Task: estimate the PET-OMat-S (machine-learned potential) result for CaGa2Te4 [P-42m, No. 111].
Answer: bulk modulus B 24 GPa

Task: estimate the PBEsol+SOC result for La2VNiO6 [R-3, No. 148] (remark: not the ground state).
Answer: N(E) within ~0.2 eV of E_F 0.565 states/eV per atom, largest local magnetic moment (spin contribution) 1.358 μB and maximum absolute site-resolved orbital moment m_orb 0.120 μB

Task: estimate the DFT (PBEsol) result for wurtzite BeO [P63mc, No. 186] ((10-10)-plane biaxial strain: -2%) (remark: without LO-TO splitting).
Answer: ω_max(Γ) 892 1/cm
Experiment gives unstrained BeO (bromellite, P63mc) a highest zone-centre phonon of 1097 cm⁻¹ (Raman).

Q: What does r2SCAN+SOC give for Hf2SiO [P63/mmc, No. 194] ((0001)-plane biaxial strain: +1%)?
A: The calculated energy gap is 0.00 eV.

Task: estimate the DFT-LDA result for SrHgF4 [P4/mmm, No. 123] (superlattice with 1/1 periodicity).
Answer: calculated energy gap 2.16 eV

Task: estimate the HSE06 hybrid DFT result for TiNb2RuN4 [Pmm2, No. 25].
Answer: calculated energy gap 0.00 eV

Task: estimate the SCAN result for MgYZr2C [P4/mmm, No. 123].
Answer: formation energy from the elements -0.35 eV/atom

Q: What does rev-vdW-DF2 give for AlPSiS [P3m1, No. 156]?
A: The bulk modulus B is 37 GPa.

Task: estimate the optB86b-vdW result for Mo3S5Te [Cm, No. 8].
Answer: calculated energy gap 0.73 eV

Q: What does HSE06 hybrid DFT give for Hf2S [P63/mmc] (-1.2% uniaxial strain along [11-20])?
A: The volume per atom is 19.3 Å3/atom.

Q: What does r2SCAN+SOC give for GaIn2B2As5 [Cm, No. 8] (remark: doubtful: it includes the strain energy of another functional's geometry)?
A: The ΔH_mix relative to GaB4As5 (Cm) and GaIn4As5 (Cm) is 180.8 meV/atom.

Q: What does GFN1-xTB (tight binding) give for fluorite-type NiSi2 ((111)-plane biaxial strain: +2.4%)?
A: The E(ε) − E(0) is 6.406 meV/atom and the mean in-plane normal stress in the tension-positive convention is 2.609 GPa.

Q: What does r2SCAN meta-GGA give for TiMg2 [P6/mmm, No. 191] (remark: doubtful: a missing or small moment may come from starting with too little spin, or none)?
A: The ρλ figure of merit for basal-plane transport is 13.69 10⁻¹⁶ Ω m² and the ρ_0λ along c is 6.314 10⁻¹⁶ Ω m².

Q: What does r2SCAN+SOC give for Mg5PdSn [P4/mmm]?
A: The N(E) within ~0.2 eV of E_F is 0.260 states/eV per atom.

Task: estimate the DFT (PBEsol) result for Cu2CdGeS2Se2 [Fmm2, No. 42].
Answer: Debye characteristic temperature from elastic data 271.0 K

Q: What does optPBE-vdW give for AgIn2PSe2 [I-4m2] (+1% biaxial strain in the (001) plane)?
A: The calculated energy gap is 0.00 eV.